First-principles data

| compound | case | method | remark | intensity-weighted average harmonic wavenumber [cm^-1] | harmonic freq. (deuterated, H → D) [cm^-1] |
|---|---|---|---|---|---|
| α-cristobalite SiO₂(101) surface with 4.9 single silanol groups per nm² | band of the bend of CH bonded to two C and Hf (the 2nd highest in wavenumber of 6 such; 2 modes per cell) at the reacting site after the step O-H* + HfCp2Me2 → O-Hf(C5H5)2Me* + CH4, 1.6 nm² cell | r²SCAN+rVV10 | such values missed their lab check in r2SCAN+rVV10; the product may have lower forms | 1279 | 1003 |